Calculated properties

O interstitial near the amorphous Al2O3/amorphous InGaZnO4 interface (2.3 Å into the amorphous InGaZnO4 from interface 1, bonded to 2 O at charge +2, bonded to 2 Ga + 1 Zn at charge -2) was studied in HSE06 (remark: one site in one model; a metastable level; the glass itself may hold the carrier; the defect moves or rebonds away from this site; not converged with the cell's size; this method missed its lab check), where its (0/-1) charge transition level above the VBM of amorphous InGaZnO4 equals 1.93 eV, its energy from the 0/-1 transition level up to the amorphous InGaZnO4 CBM equals 0.69 eV, its (0/-1) charge transition level above the VBM of amorphous Al2O3 equals 1.52 eV and its energy from the 0/-1 transition level up to the amorphous Al2O3 CBM equals 3.92 eV. interstitial O near the interface of amorphous SiO2 on amorphous InGaZnO4 (6.2 Å into the amorphous InGaZnO4 from interface 2, bonded to 1 In + 1 O + 1 Zn at charge +2, bonded to 2 Ga + 1 In + 1 Zn at charge -2) was studied in HISS (remark: one site in one model; the defect moves or rebonds away from this site; not converged with the cell's size; an unsure charge correction; the same calculation in HSE06 missed its lab check), where its (+2/0) charge transition level above the VBM of amorphous InGaZnO4 equals 1.79 eV.